According to DFT-PBE, a (100)-oriented surface of TaNbP₂ in Imm2, no. 44 (8.3 Å film) has a ⟨dNN⟩ of 2.477 Å, a film thickness measured between the outermost atomic centers of 6.692 Å and a minimum distance between any two atoms of 2.385 Å.

According to DFT (r2SCAN), HfZrTi₂Si₃Ge in Pm, no. 6 has a density of states N(E) averaged over approximately EF ± 0.4 eV of 0.341 states/eV per atom and an alloy formation enthalpy from the Pm parent compounds HfTi₃Si₃Ge and HfZr₃Si₃Ge of 17.12 meV/atom.

At the r2SCAN+rVV10 level, Sb₄Se₃Te₃ in Cm, no. 8 shows a theoretical band gap Eg of 0.24 eV. When Sb2Se1.5Te1.5 (alloy) is measured, the optical gap is 0.09 eV (optical properties).

At the DFT-PBE level, the (101) surface of tetragonal InTe in I4/mcm (5.5 Å film) shows a surface energy γ of 0.10 J m-2.

At the DFT (r2SCAN) level, AgPt3Au2 in C2 shows an average volume per atom of 16.3 Å³/atom.

According to DFT-PBEsol, a (110)-oriented surface of zincblende ZnSe in F4̄3m, no. 216 (4.0 Å film) has a surface energy γ of 0.35 J m-2. In experiments on it, the surface energy is 0.6 J/m² ((110) face, fracture energy, fracture experiments).

According to DFT-PBE, MgMn₆AlGa₂As₃ in P6̄m2, no. 187 has an average volume per atom of 14.5 Å³/atom.

According to DFT (r2SCAN), a (010)-oriented surface of YSc₅N₆ in Cmmm, no. 65 (6.8 Å film) has a conduction band minimum below the vacuum level of 3.23 eV.